{"formula": "NiAlSb", "sg": "F-43m", "xc": "HSE06", "energy of formation [eV per atom]": -0.43}
{"formula": "InGaScAsS3", "sg": "Cm", "xc": "r2SCAN", "highest zone-centre vibration of the computed cell [cm⁻¹]": 409.4, "energy of mixing from Ga2ScAsS3 and In2ScAsS3 in the Cm structure [meV/atom]": 17.69}
{"formula": "Al6N5P", "sg": "P31m", "case": "ε_biax = -2.4% in the (0001) plane", "xc": "PET-OMAD-S (machine-learned potential)", "mean lattice thermal conductivity at 300 K [W/(m K)]": 77.03, "lattice thermal conductivity across the c axis at 300 K [W/(m K)]": 74.31, "lattice thermal conductivity along the c axis at 300 K [W/(m K)]": 82.45, "mean lattice thermal conductivity at 300 K with a single isotope of each element [W/(m K)]": 77.06}
{"formula": "CdHg2MgSSe3", "sg": "Pm", "xc": "PBEsol", "transverse speed of sound in a polycrystal [km/s]": 1.529, "elastic Debye temperature [K]": 171.1}
{"formula": "defect chalcopyrite zinc indium telluride", "xc": "PBEsol", "energy of formation [eV per atom]": -0.32}
{"formula": "Zr2Pd2Ag2InAl", "sg": "P-4m2", "xc": "MACE-MPA-0 (machine-learned potential)", "volume [Å³ per atom]": 18.3}
{"formula": "Ta3Mo5", "sg": "Fmmm", "xc": "HSE06", "lowest optical phonon at the zone centre (negative if imaginary) [cm⁻¹]": 135.0}
{"formula": "YHOSe", "sg": "P2_1/m", "case": "(001) plane strained biaxially by -4.5%, remaining dimensions unchanged", "xc": "HSE06", "remark": "without LO-TO splitting", "top optical phonon [cm⁻¹]": 3701}